First-principles data

Compound, Method, Remark, log10(k_f/s⁻¹) at 200 °C, log10(k_f/s⁻¹) at 300 °C, log10(k_f/s⁻¹) at 400 °C, "log10 of the reverse rate constant in s⁻¹ at 300 °C, per site at unit coverages", log10 of the reaction probability per incident gas molecule at 300 °C
SiCl₃N(CH₃)₂* → N(CH₃)₂* + SiCl₃* on Si-terminated TaSi₂(101̄2), harmonic transition-state theory on rev-vdW-DF2, this method missed its lab check on barriers, 0.0, 2.2, 3.7, -4.9, -9.7